When an unsupported (100) film with a thickness of 0.72 nm, made of copper (Cu) (Fm-3m) (4 atomic planes, ordered array of 7.8 F adatoms per nm² on the upper surface, at 300 K, current flow in the [011] direction) is calculated with r2SCAN (remark: not checked against measurements), the ballistic-limit G/W (chemical potential shift Δμ = -0.2 eV) is 7.36 G₀/nm, the ballistic-limit G/W (chemical potential shift Δμ = -0.1 eV) is 6.86 G₀/nm, the ballistic-limit G/W (chemical potential shift Δμ = +0.1 eV) is 5.23 G₀/nm and the ballistic-limit G/W (chemical potential shift Δμ = +0.2 eV) is 4.72 G₀/nm.